formula; space group; theory; percent change in lattice parameter a per 1% change in volume; per cent change in c-axis length for a unit-cell volume change of 1 per cent
ordered Mg0.2Hg0.8S; I-4m2, No. 119; r²SCAN+rVV10; 0.31; 0.38